DFT results

Compound & Space group & System & Theory & Result \\
\hline
La8Ir3Te4Se & R-3m & neutral La vacancy (next to 3 Ir and 3 Te), 32-atom cell, from the pure elements & DFT-PBEsol & defect formation energy 4.22 eV \\
Rb2SrSn2Se4 & C2/m & (010) surface, 8.4 Å film & DFT-r2SCAN & electron affinity 2.68 eV \\